DFT results

When Mn₂₄Co₅ in C2, No. 5 is calculated with r2SCAN meta-GGA, the average volume per atom is 13 A^3/atom.